Computed values

Calculations on VW2B2 (P4/mbm) with optB88-vdW yield a density of states within about 0.4 eV of the Fermi energy of 0.464 states/eV per atom. Calculations on a Liᵢ[0] center in Pb₅SnS₅Te (P3m1) (vs. pure elements, 36 atoms/cell) with LDA (remark: doubtful: it includes the strain energy of another functional's geometry) yield an E_f of -1.08 eV. Calculations on RuFeRhGa (F4̄3m) with PBEsol yield a bulk modulus B_0 of 234 GPa. With HSE06, we obtain for Mg substituting for Si (site 4 of 5) in 15R-SiC (R3m) (1 in 35) (remark: doubtful: it includes the strain energy of another functional's geometry) an energy of substitution of 5.22 eV. With PBEsol, we obtain for Ca4La3YIr4Zn4 (C2) a density of states within about 0.4 eV of the Fermi energy of 0.644 states/eV per atom and a formation energy referenced to the Amm2 phases of CaLaIrZn and CaYIrZn of 0.280 meV per atom. Calculations on NbW3CN3 (P-6m2) with HSE06 yield a density of states within about 0.4 eV of the Fermi energy of 0.283 states/eV per atom. Calculations on a Va_La[0] center in La₂YGaN (P4/mmm) (30 atoms/cell) with r2SCAN yield a density of states within about 0.4 eV of the Fermi energy of 0.520 states/eV per atom. Calculations on the (001) surface of RhAsP (P21/c) (8.2 Å film) with r2SCAN yield a surface formation energy of 1.25 J/m2. Calculations on a vanadium-on-cadmium substitution in zincblende cadmium sulfide (1 of 16 replaced) with OFR2 (remark: doubtful: it includes the strain energy of another functional's geometry) yield an energy of substitution of 0.72 eV. With Hartree-Fock, we obtain for CaMgV₄O₁₀ (Amm2) (remark: doubtful: the cell and its end members may not have kept one structure) a formation energy referenced to the Cmcm phases of MgV₂O₅ and CaV₂O₅ of 21.89 meV per atom. With PBEsol, we obtain for BaSrAgBi (F4̄3m) (remark: without LO-TO splitting) a highest Γ-point phonon frequency of 99 cm^-1. With SevenNet-l3i5 (machine-learned potential), we obtain for BaPt₂Al₂ (I4/mmm) a bulk modulus B_0 of 57 GPa.